First-principles data

- Rb2AgCoCl6 [P-3m1]: r²SCAN calculated band gap Eg 1.14 eV
- PuRu2Si2 (plutonium ruthenium silicide) [I4/mmm], (100) slab, t_film = 4.1 Å: GGA-PBEsol calculated band gap Eg 0.00 eV
- K2AcBiTe4 [P2/m]: HSE calculated band gap Eg 2.04 eV
- Ti5In intermetallic [Cmmm], (100) slab, t_film = 8.2 Å: HSE12s calculated band gap Eg 0.00 eV
- anatase-type ZrO2 [I41/amd]: HSE06@PBE calculated band gap Eg 5.87 eV [expt.: ZrO2 (phase not stated): band gap = 5.8 eV]
- Hf4Zr2GaBi2 [Amm2]: LAK calculated band gap Eg 0.00 eV
- AgBO2 [I-42d]: GGA-PBEsol calculated band gap Eg 1.21 eV
- Mg2CdZn2S5 [I-4m2], (100) surface, 7.8 Å film: HSEsol calculated band gap Eg 3.33 eV
- Mg2RuSn intermetallic [P63/mmc], (0001) slab, t_film = 8.6 Å: HSE calculated band gap Eg 0.00 eV
- ordered In0.5Ga0.5P [P3m1]: r²SCAN calculated band gap Eg 1.03 eV [expt.: In0.5Ga0.5P (phase not stated): band gap = 1.83 eV (p-type layer in tandem cell)]
- ordered Mg0.4Zn0.6Se0.8Te0.2 (11-20) surface [R3m], t_film = 4.1 Å: HSE calculated band gap Eg 3.42 eV
- Zn2CdTe3 (zinc cadmium telluride) [Cmc21], (100) slab, t_film = 13.1 Å: r²SCAN calculated band gap Eg 2.17 eV
- FeGeNbScSi [Cm]: HSE calculated band gap Eg 0.00 eV
- RhPt2Ge4 (rhodium platinum germanide) [C2/m]: r²SCAN calculated band gap Eg 0.00 eV
- ordered In0.25Ga0.5Al0.25P (11-20) surface [P3m1], t_film = 3.9 Å: HISS calculated band gap Eg 3.01 eV
- Ta2MoAl8Ni intermetallic [P3m1]: LDA calculated band gap Eg 0.00 eV